{"formula": "Ga3 Pt1 Ru2", "sg": "Cmmm", "case": "(0 1 0) slab, 12.7 Å thin film", "xc": "r²SCAN", "average nearest-neighbor distance ⟨dNN⟩ [Å]": 2.580, "film thickness (nucleus to nucleus) [Å]": 10.95, "minimum distance between any two atoms [Å]": 2.520}